CoFe$_3$O$_6$ (R32), transition: Néel by r²SCAN linear response => θ$_{CW}$ (linear response) -1160 K
Ac$_2$O$_6$TcV (R$\bar{3}$), transition: Curie by r²SCAN linear response => θ$_{CW}$ (linear response) -908 K, linear-response magnon bandwidth W 244 meV
orthorhombic FeO$_3$Y (Pnma), transition: Néel by r²SCAN linear response => θ$_{CW}$ (linear response) -773 K, linear-response magnon bandwidth W 95 meV, spin-wave velocity v$_{sw}$ from linear-response theory 33.1 km s⁻¹
Mn2SiO4 (I-42d), transition: Néel by r²SCAN linear response => θ$_{CW}$ (linear response) -405 K; vs expt.: Mn2SiO4 (orthorhombic, Pnma): Curie-Weiss temperature -163 K
F$_6$FePdRb (F$\bar{4}$3m), transition: Curie by PBE+U linear response => θ$_{CW}$ (linear response) -419 K, linear-response magnon bandwidth W 208 meV, spin-wave stiffness D from linear response 733 meV Å²
F$_5$K$_2$Ni (P4/mmm), transition: Néel by r²SCAN linear response => θ$_{CW}$ (linear response) -364 K
As$_2$BaBeMn (P4/nmm), transition: Néel by r²SCAN linear response => θ$_{CW}$ (linear response) -2616 K
BaSrAgRuO5 (Pmmm) by r²SCAN linear response => θ$_{CW}$ (linear response) -499 K
Mn$_2$Ni$_5$Pd (I4/mmm), transition: Curie by PBE linear response => θ$_{CW}$ (linear response) 880 K
low-temperature phase BiMn (P6$_3$/mmc), transition: Curie by PBE linear response => θ$_{CW}$ (linear response) 778 K, linear-response magnon bandwidth W 158 meV
Co$_2$HHfMn (Immm), transition: Curie by PBE linear response => θ$_{CW}$ (linear response) 586 K
LuMn$_2$Te$_5$ (P4/nmm), transition: Néel by PBE+U linear response => θ$_{CW}$ (linear response) -1161 K, linear-response magnon bandwidth W 79 meV, spin-wave velocity v$_{sw}$ from linear-response theory 24.5 km s⁻¹
Rb2CoPdF6 (P4/mmm), transition: Néel by PBE+U linear response => θ$_{CW}$ (linear response) -393 K, linear-response magnon bandwidth W 193 meV, spin-wave velocity v$_{sw}$ from linear-response theory 32.2 km s⁻¹
Br$_2$Cl$_4$K$_2$Re (I4/mmm), transition: Néel by r²SCAN linear response => θ$_{CW}$ (linear response) -100 K, linear-response magnon bandwidth W 13 meV, spin-wave velocity v$_{sw}$ from linear-response theory 9.6 km s⁻¹
α-Fe$_2$O$_3$, transition: Néel by r²SCAN linear response => θ$_{CW}$ (linear response) -1241 K, linear-response magnon bandwidth W 151 meV, spin-wave velocity v$_{sw}$ from linear-response theory 46.7 km s⁻¹; vs expt.: Curie-Weiss temperature -2000 K (hematite)
Cl$_6$ReV (R3), transition: Néel by PBE+U linear response => θ$_{CW}$ (linear response) -372 K, linear-response magnon bandwidth W 66 meV, spin-wave velocity v$_{sw}$ from linear-response theory 24.6 km s⁻¹
CdI2-type Cl$_2$Ti by r²SCAN linear response => θ$_{CW}$ (linear response) -196 K
Co$_2$Fe$_3$Y (Cmmm), transition: Curie by r²SCAN linear response => θ$_{CW}$ (linear response) 2259 K, linear-response magnon bandwidth W 943 meV, spin-wave stiffness D from linear response 681 meV Å²
Cl$_7$Rb$_3$V$_2$ (Cmmm), transition: Néel by r²SCAN linear response => θ$_{CW}$ (linear response) -503 K
BiMn$_3$Rh$_4$ (R$\bar{3}$m), transition: Curie by r²SCAN linear response => θ$_{CW}$ (linear response) 678 K, linear-response magnon bandwidth W 92 meV
Ca2CuO3 (Pmmm), transition: Néel by PBE+U linear response => θ$_{CW}$ (linear response) -296 K, linear-response magnon bandwidth W 464 meV, spin-wave velocity v$_{sw}$ from linear-response theory 204.6 km s⁻¹
CsFeO$_2$ (I$\bar{4}$2d), transition: Néel by r²SCAN linear response => θ$_{CW}$ (linear response) -1542 K, linear-response magnon bandwidth W 186 meV, spin-wave velocity v$_{sw}$ from linear-response theory 59.7 km s⁻¹
AlFe$_2$Ir$_2$ (I4/mmm), transition: Curie by PBE linear response => θ$_{CW}$ (linear response) 1057 K, linear-response magnon bandwidth W 230 meV
tetragonal perovskite BiCoO$_3$ by r²SCAN linear response => θ$_{CW}$ (linear response) -782 K
MnInSn2Te2 (P-3m1) by r²SCAN linear response => θ$_{CW}$ (linear response) -1194 K
MgMnNi₂ (Fm3̄m), transition: Curie by PBE linear response => θ$_{CW}$ (linear response) 740 K
MnNbO$_4$ (I4$_1$md), transition: Curie by PBE+U linear response => θ$_{CW}$ (linear response) 193 K, linear-response magnon bandwidth W 47 meV, spin-wave stiffness D from linear response 50 meV Å²; vs expt.: MnNbO4 (rutile, P42/mnm): Curie-Weiss temperature -60 K (fit 78 to 295 K, magnetic susceptibility)
K2NiF4-type F$_4$NiRb$_2$, transition: Néel by r²SCAN linear response => θ$_{CW}$ (linear response) -262 K, linear-response magnon bandwidth W 71 meV, spin-wave velocity v$_{sw}$ from linear-response theory 31.0 km s⁻¹
Cl$_6$ReRu (P$\bar{3}$1m), transition: Néel by r²SCAN linear response => θ$_{CW}$ (linear response) -248 K
CoFe$_3$Sc$_2$ (R$\bar{3}$m), transition: Curie by PBE linear response => θ$_{CW}$ (linear response) 1193 K, linear-response magnon bandwidth W 807 meV, spin-wave stiffness D from linear response 685 meV Å²
tetragonal Heusler GaMnPt$_2$, transition: Curie by PBE linear response => θ$_{CW}$ (linear response) 506 K, linear-response magnon bandwidth W 109 meV
Fe$_2$PbSe$_4$ (I422), transition: Néel by r²SCAN linear response => θ$_{CW}$ (linear response) -1915 K, linear-response magnon bandwidth W 214 meV, spin-wave velocity v$_{sw}$ from linear-response theory 104.9 km s⁻¹